Computed values

[r2SCAN+SOC] TlSbSeS (P-1, triclinic): valence-band spin-splitting energy = 0.00 meV, linear spin-splitting coefficient for holes = 0.00 eV Å, magnitude of the conduction-band spin splitting = 0.00 meV, conduction band spin splitting parameter αc = 0.00 eV Å